## cubic VFeSb
r²SCAN+rVV10 results
mass density: 7.73 g/cm^3
decomposition energy ΔE_d (compound minus competing phases): 64 meV atom⁻¹
cohesive energy: 4.35 eV/atom
DOS(E_F): 0.12 per eV per atom

## Ti₂Os₃Si (P-3m1)
r2SCAN results
formation enthalpy: -0.74 eV/atom

## TiO₂ (I4/mmm)
r²SCAN+U results
total magnetic moment per atom: 0.00 μB/atom

## Li₂Ti₂As₂O (I4/mmm)
r2SCAN results
total magnetic moment per atom: 0.00 μB/atom

## SiBCP (Pmm2)
r²SCAN+rVV10 results
shear modulus: 184 GPa
Young's modulus (Y): 421 GPa

## Ba₃ScNbO₆Br (P4/nmm)
r²SCAN+rVV10 results
cell volume per atom: 17.0 Å3/atom

## La₂Fe₁₄B (P4₂/mnm)
r2SCAN results
total magnetic moment per atom: 2.00 μB/atom
measured: La2Fe14B (phase not stated): saturation moment per atom = 1.8 μB (4.2 K, at 14 T)

## K₈FeSb₇S₁₆(110) slab (C2), slab: large
the study of adsorption in HSE06 (starting from r²SCAN+rVV10's structures) results
remark: on one of two sides that nearly tie
E_ads(H) from HSE06: -0.34 eV